DFT results

Q: What does DD-RSH-CAM give for W on Ga's site in zinc-blende GaP [F-43m]?
A: The nearest-neighbour distance d_NN of W (neighbour: P), charge +1 is 2.36 Å, the off-center displacement of W (charge state +1) is 0.07 Å, the nearest-neighbour distance d_NN of W (neighbour: P), charge 0 is 2.33 Å, the off-center displacement of W (charge state 0) is 0.03 Å, the nearest-neighbour distance d_NN of W (neighbour: P), charge -1 is 2.30 Å and the off-center displacement of W (charge state -1) is 0.02 Å.